Calculated properties

P diffusion along the coincidence interface of Ir(111) with O-terminated α-quartz SiO2(0001) (matched at 13:4 surface cells, rotated by 13.9°, SiO2 strained by -0.4% and -0.4%) was studied in DFT-r2SCAN (remark: this method missed its lab check; an idealized interface; metastable, as the host can rebuild around the defect), where its barrier to phosphorus migration by an interstitial or interstitialcy mechanism along [-101] equals 1.63 eV and its barrier to phosphorus migration by an interstitial or interstitialcy mechanism along [1-21] equals 1.63 eV.